[rev-vdW-DF2] solid Cr(C5H7O3)3 (C5H7O3 has SMILES COC(=O)C=C(C)[O-]), P-1 molecular solid, 2 f.u. in each primitive cell, hypothetical packing borrowed from the analogous aluminum compound (remark: this method missed its lab check on differences between like compounds; probably too high, as the crystal has no thermal expansion or disorder; a very soft mode may overstate the entropy and pressure): ΔS_sub(298 K, 1 bar) = 296 J/(mol K)
[rev-vdW-DF2] solid Mn(C2H12B2N)2 (C2H12B2N has SMILES [BH3-][N+]([BH3-])(C)C), molecular crystal, space group I-42d, Z = 4 in the primitive cell (remark: this method missed its lab check on differences between like compounds; probably too high, as the crystal has no thermal expansion or disorder): ΔS_sub(298 K, 1 bar) = 198 J/(mol K)